Simulation summary

| compound | space group | case | functional | remark | surface energy [J/m2] |
|---|---|---|---|---|---|
| (11-20)-oriented Y3Se2 surface | #166 | 7.8 Å thick layer | r²SCAN | - | 1.03 |
| (010)-oriented Ba2CaTaO6 surface | #12 | 8.9 Å thick layer | HSE | doubtful: it includes the strain energy of another functional's geometry | 1.00 |
| (10-10)-oriented Y6GaAs2 surface | #189 | 20.3 Å thick layer | optB88-vdW | doubtful: it includes the strain energy of another functional's geometry | 0.91 |
| GaAlP2 | P21/m | (001) surface, 12.9 Å film | GGA-PBEsol | - | 0.42 |